| formula | symmetry | theory | remark | alloy formation enthalpy from the P6̄2m parent compounds TiO and ZrO [meV atom⁻¹] |
|---|---|---|---|---|
| ZrTiO₂ | P321 | rSCAN | doubtful: it includes the strain energy of another functional's geometry | 38.32 |